DFT results

crystal  space group  system  theory  remark  energy of substitution [eV]
NaCdSb  P4/nmm  substitutional Hg on the Cd site (Hg(Cd)), site fraction 1/8  r²SCAN+SOC  -  0.43
Sr2Bi3  C2/m  Ge substituting for Bi (9-fold site), 1 in 15  PBEsol  -  0.50
Ba3Pd7Ag2  C2/m  substitutional Zn on the Ag site (Zn(Ag)), site fraction 1/6  r²SCAN+SOC  doubtful: it includes the strain energy of another functional's geometry  -0.59
TiNb2Mo3  P4/mmm  Hf substituting for Nb, 1 in 8  optB88-vdW  doubtful: it includes the strain energy of another functional's geometry  0.31
L12 VPt3  -  substitutional Al on the Pt site (Al(Pt)), site fraction 1/24  r²SCAN  -  -1.28
LaSc2Zn  P4/mmm  substitutional Zr on the Sc site (Zr(Sc)), site fraction 1/16  HSE06  -  0.34
Sr2Pd4In3Ga  P-4m2  substitutional Ca on the Sr site (Ca(Sr)), site fraction 1/8  PBEsol  -  0.16
wurtzite SiC  -  substitutional Zn on the Si site (Zn(Si)), site fraction 1/18  r²SCAN  -  4.51
TiTaNiAu  P4mm  substitutional Co on the Ni site (Co(Ni)), site fraction 1/8  PBEsol  -  0.24
Y2CoNiB2N2  P-4m2  substitutional Cd on the Co site (Cd(Co)), site fraction 1/4  OFR2  doubtful: it includes the strain energy of another functional's geometry  2.74
Pb3O4  Pbam  substitutional Ta on the Pb site (Ta(Pb)) (site 1 of 2), site fraction 1/12  PET-OMat-S (machine-learned potential)  -  -6.55
CsKNa2Te2  P4mm  substitutional Br on the Te site (Br(Te)) (site 2 of 2), site fraction 1/8  PET-OMat-S (machine-learned potential)  -  -0.19
MgSc2CSb  P2/m  substitutional Cl on the C site (Cl(C)), site fraction 1/6  HSE06  doubtful: it includes the strain energy of another functional's geometry  1.91
TaNi3  P6_3/mmc  substitutional vanadium on the Ta site, site fraction 1/6  r²SCAN+SOC  -  0.59
ordered Hf0.8Ti0.2C  I4/m  substitutional Sc on the Ti site (Sc(Ti)), site fraction 1/4  HSE06  -  0.78
Ti2V2GeSi  P4mm  substitutional W on the vanadium site (W(V)), site fraction 1/8  r²SCAN  -  0.57